Task: estimate the PBEsol + Landauer transport result for the cobalt impurity at a Σ13 (510)/[001] symmetric tilt grain boundary in face-centered cubic copper (substituting for Cu, 3.07 solute atoms per nm²) (remark: the same calculation in r2SCAN missed its lab check on pure metals' clean boundaries; the functionals differ widely on the added resistance; what a magnetic solute adds depends strongly on the functional; may not be converged).
Answer: change in specific resistance relative to the clean grain boundary 0.193 fΩ m², RA product 0.304 fΩ m², mean electron reflectance 25.6 % and areal Landauer conductance 0.8423 ×10¹⁵ S/m²

Task: estimate the PBEsol + Landauer transport result for H in the Σ = 5 (210) symmetric tilt boundary of fcc Ir, tilt axis [001] (interstitial, 3.03 solute atoms per nm²) (remark: the same calculation in r2SCAN missed its lab check on pure metals' clean boundaries).
Answer: change in specific resistance relative to the clean grain boundary -0.016 fΩ m², RA product 0.435 fΩ m², mean electron reflectance 47.3 % and areal Landauer conductance 1.088 ×10¹⁵ S/m²

Task: estimate the LAK + Landauer transport result for the O-decorated (101̄1)[12̄10] symmetric tilt grain boundary in hcp Ru (interstitial, 2.53 solute atoms per nm²) (remark: the same calculation in r2SCAN missed its lab check on pure metals' clean boundaries; may not be converged).
Answer: change in specific resistance relative to the clean grain boundary 0.226 fΩ m², RA product 0.514 fΩ m², mean electron reflectance 45.6 % and areal Landauer conductance 0.8866 ×10¹⁵ S/m²

Task: estimate the r²SCAN + Landauer transport result for Ti substituting for Al at the (211) twin boundary in θ-CuAl2 (2.71 solute atoms per nm²) (remark: this method missed its lab check on pure metals' clean boundaries; may include another fault beside the boundary; the solute changed the boundary's structure; may not be converged).
Answer: change in specific resistance relative to the clean grain boundary 0.214 fΩ m², RA product 1.13 fΩ m², mean electron reflectance 51.8 % and areal Landauer conductance 0.4591 ×10¹⁵ S/m²

Q: What does PBEsol + Landauer transport give for Sc substituting for Al at the asymmetric 35.4° grain boundary (1 -4 1)/(-11 -4 5) (Σ27) in L12 Al3Sc (lowest arrangement found, 1.88 antisite atoms per nm²) (remark: the same calculation in r2SCAN missed its lab check on pure metals' clean boundaries; includes any change in the boundary's own structure)?
A: The change in specific resistance relative to the clean grain boundary is 0.113 fΩ m².

Q: What does PBEsol + Landauer transport give for H at the Σ5 (310)[001] symmetric tilt grain boundary in fcc Rh (interstitial, 4.38 solute atoms per nm²) (remark: the same calculation in r2SCAN missed its lab check on pure metals' clean boundaries; may not be converged)?
A: The change in specific resistance relative to the clean grain boundary is 0.009 fΩ m², the RA product is 0.553 fΩ m², the mean electron reflectance is 56.5 % and the areal Landauer conductance is 1.022 ×10¹⁵ S/m².

Task: estimate the r²SCAN + Landauer transport result for the CsCl-type NiAl Σ9 (221)[11̄0] symmetric tilt grain boundary with interstitial N (1.35 solute atoms per nm²) (remark: this method missed its lab check on pure metals' clean boundaries; a lower structure may exist; may not be converged).
Answer: change in specific resistance relative to the clean grain boundary 0.13 fΩ m², RA product 1.25 fΩ m², mean electron reflectance 57.0 % and areal Landauer conductance 0.4562 ×10¹⁵ S/m²

Q: What does r²SCAN + Landauer transport give for O at the symmetric Σ5 (210)[001] tilt GB in Mo (bcc) (interstitial, 1.13 solute atoms per nm²) (remark: this method missed its lab check on pure metals' clean boundaries; may not be converged)?
A: The change in specific resistance relative to the clean grain boundary is -0.024 fΩ m², the RA product is 0.922 fΩ m², the mean electron reflectance is 52.8 % and the areal Landauer conductance is 0.5723 ×10¹⁵ S/m².

Task: estimate the r²SCAN + Landauer transport result for tungsten substituted for silicon at the (110) twin boundary in MnP-structured NiSi (2.94 solute atoms per nm²) (remark: this method missed its lab check on pure metals' clean boundaries; may not be converged).
Answer: change in specific resistance relative to the clean grain boundary 0.79 fΩ m², RA product 1.96 fΩ m², mean electron reflectance 54.2 % and areal Landauer conductance 0.2772 ×10¹⁵ S/m²

Q: What does r²SCAN + Landauer transport give for Si_Co substitution at the Σ11 (113)[11̄0] STGB in CaF2-type CoSi₂ (2.13 solute atoms per nm²) (remark: this method missed its lab check on pure metals' clean boundaries; the solute hardly binds there; the solute's site lies off the boundary plane; may not be converged)?
A: The change in specific resistance relative to the clean grain boundary is 0.060 fΩ m², the RA product is 2.04 fΩ m², the mean electron reflectance is 62.1 % and the areal Landauer conductance is 0.3039 ×10¹⁵ S/m².

Q: What does PBEsol + Landauer transport give for interstitial O at the (011) twin boundary of C54-TiSi₂ (0.88 solute atoms per nm², with a the shortest axis and c the longest) (remark: the same calculation in r2SCAN missed its lab check on pure metals' clean boundaries)?
A: The change in specific resistance relative to the clean grain boundary is 0.226 fΩ m², the RA product is 1.00 fΩ m², the mean electron reflectance is 38.0 % and the areal Landauer conductance is 0.3790 ×10¹⁵ S/m².

Q: What does r²SCAN + Landauer transport give for C in bcc W (at the Σ7 (321)[1̄11] STGB) (interstitial, 2.66 solute atoms per nm²) (remark: this method missed its lab check on pure metals' clean boundaries; may not be converged)?
A: The change in specific resistance relative to the clean grain boundary is 0.23 fΩ m², the RA product is 1.40 fΩ m², the mean electron reflectance is 53.7 % and the areal Landauer conductance is 0.3836 ×10¹⁵ S/m².

Q: What does r²SCAN + Landauer transport give for Mo substituting for Ru at the Σ3 (112)[11̄0] symmetric tilt grain boundary in CsCl-type RuAl (4.59 solute atoms per nm²) (remark: this method missed its lab check on pure metals' clean boundaries; the solute changed the boundary's structure; may not be converged)?
A: The change in specific resistance relative to the clean grain boundary is 0.758 fΩ m², the RA product is 1.41 fΩ m², the mean electron reflectance is 65.9 % and the areal Landauer conductance is 0.4663 ×10¹⁵ S/m².